## nitrogen substituting for oxygen in amorphous indium gallium zinc oxide (In:Ga:Zn = 5:1:3), O site with Zn–O = 2.10 Å and In–O = 2.10, 2.12, 2.33 Å before defect formation, E_F = E_CBM, chemical potentials from ½N2 and ½O2
DD-PBE0 results
remark: a learned potential made the glass; not checked against measurements, and a related check on crystals missed; a single hole may be bound too weakly; one site in one model
formation energy (charge 0): 5.06 eV